Computed values

- Rb2Li3AlO4 (Ibam): r2SCAN meta-GGA formation enthalpy -2.22 eV/atom
- rhombohedral CsBiIn2Br6 (R3, #146): r²SCAN+rVV10 formation enthalpy -0.99 eV/atom
- rhombohedral Li2FePd3O8 (R-3m, #166): r2SCAN meta-GGA formation enthalpy -1.10 eV/atom
- monoclinic PbFeF5 (C2/c, #15): r²SCAN+U formation enthalpy -2.59 eV/atom
- monoclinic V5F11 (P2_1/c, #14): r²SCAN+U formation enthalpy -2.96 eV/atom
- orthorhombic Cr3Ni (Cmmm, #65): r2SCAN meta-GGA formation enthalpy 0.07 eV/atom
- rhombohedral Hf6Al7 (R-3m, #166): r2SCAN meta-GGA formation enthalpy -0.49 eV/atom
- trigonal Fr3K(SeO3)2 (P-3m1, #164): r2SCAN meta-GGA formation enthalpy -1.56 eV/atom
- monoclinic YRuZn2 (P2_1/m, #11): r2SCAN meta-GGA formation enthalpy -0.31 eV/atom
- rhombohedral Rh4Ir2Pd (R-3m, #166): r2SCAN meta-GGA formation enthalpy 0.01 eV/atom
- triclinic Pm6CoCl10 (P-1, #2): r²SCAN+rVV10 formation enthalpy -2.19 eV/atom
- triclinic HgGa2SeS3 (P1, #1): r2SCAN meta-GGA formation enthalpy -0.66 eV/atom
- orthorhombic La3Ir3Ga2 (Cmcm, #63): r2SCAN meta-GGA formation enthalpy -0.80 eV/atom
- monoclinic Cs2Ac2USe6 (C2/m, #12): r²SCAN+rVV10 formation enthalpy -1.92 eV/atom
- monoclinic CsRbSiSe2S (C2/m, #12): r²SCAN+rVV10 formation enthalpy -1.23 eV/atom
- monoclinic CaPt4As6 (C2/c, #15): r2SCAN meta-GGA formation enthalpy -0.75 eV/atom
- hexagonal Y5Sn3Se (P6_3/mcm, #193): r2SCAN meta-GGA formation enthalpy -1.20 eV/atom
- cubic CoRuAl2 (Fm-3m, #225): r2SCAN meta-GGA formation enthalpy -0.64 eV/atom
- monoclinic Ta2NiP (P2_1/m, #11): r2SCAN meta-GGA formation enthalpy -0.76 eV/atom
- monoclinic Tl3CeSc2S6 (C2/m, #12): r²SCAN+rVV10 formation enthalpy -1.61 eV/atom
- orthorhombic CsErZnTe3 (Cmcm, #63): r²SCAN+rVV10 formation enthalpy -1.30 eV/atom
- orthorhombic AgInZrS4 (Imma, #74): r2SCAN meta-GGA formation enthalpy -1.08 eV/atom
- hexagonal Sc2Ni3Si (P6_3/mmc, #194): r2SCAN meta-GGA formation enthalpy -0.73 eV/atom
- monoclinic Fe2P3S (Pm, #6): r2SCAN meta-GGA formation enthalpy -0.42 eV/atom